formula  symmetry  case  theory  electron affinity [eV]  experiment
wurtzite CdS  P6_3mc, no. 186  (10-10) face, 10.9 Å thick film  PBE  4.50  CdS (P63mc): electron affinity = 4.5 eV